Simulation summary

According to r2SCAN+rVV10, MoOF4 adsorbed on a full inhibitor layer of aniline (bound by aniline → C6H6N* + ½ H2; 2.0 per nm²) on clean (110) surface of tungsten (1.48 nm² cell) has a closest F···W contact, F of the molecule to W of the surface of 2.08 Å, a closest O···W contact, O of the molecule to W of the surface of 2.06 Å, a closest Mo···W contact, Mo of the molecule to W of the surface of 2.56 Å, a vertical distance of the precursor's Mo above the undisturbed layer's highest heavy atom of -0.2 Å and a sum of the Bader net atomic charges over the adsorbed molecule of -2.04 e.